| crystal | system | functional | remark | shortest Mn-Al distance from the solute [angstrom] | shortest Mn-N distance from the solute [angstrom] | QTAIM charge of the Mn solute [e] | μ_Hirshfeld(Mn solute) [μ_B] | Voronoi atomic volume of segregated Mn [Å³] |
|---|---|---|---|---|---|---|---|---|
| Mn substituting for Sc at the coincidence interface of Al3Sc(111) with N-terminated TiN(111) | most stable site, one solute atom per 0.87 nm², matched at 1:4 surface cells, rotated by 0°, TiN strained by -3.4% and -3.4% | DFT (r2SCAN) | an idealized interface, with no sites tried inside the TiN | 2.82 | 3.81 | -0.16 | 3.53 | 16.4 |